Calculated properties

Q: What does optB88-vdW//r²SCAN+rVV10 give for MoO2Cl2 adsorbed on a full inhibitor layer of butanethiol (bound by BuSH → C4H9S* + H*; 0.7 per nm²) on dried amorphous SiO2 surface exposing strained Si sites (free OH density 1.4 nm⁻²) (1.45 nm² periodic slab model) (remark: not checked against measurements; one patch of a glass that a learned potential made; the slab has a lower form)?
A: The molecular adsorption energy (negative if bound) is -0.74 eV.